Simulation summary

crystal  space group  case  method  remark  theoretical E_gap [eV]
C2 N4 Si1  Pn-3m, No. 224  at a pressure of 3 GPa  PBEsol  -  4.28
S3 Sn1 Te1 Ti1  P3m1, No. 156  -  r²SCAN+D3(BJ)+SOC  -  0.00
B1 Pd2  Pnnm, No. 58  -1.2% equibiaxial strain in (100)  HSE06  -  0.00
In1 Mg3 Ni2 Rh2  Fmmm, No. 69  +3% equibiaxial strain in (100)  HSE06  -  0.00
Ca2 Se3 Sr1  Immm, No. 71  -  DD-r²SCANH  -  3.72
SrBrCl  F-43m  -  HSE06  -  5.79
Al3 Ga1 N1 P3  Amm2, No. 38  -  r²SCAN  doubtful: the gap is so narrow that the bands may be crossed or inverted  0.11
In2Ga2Sb3As  P3m1  -  OFR2  -  0.00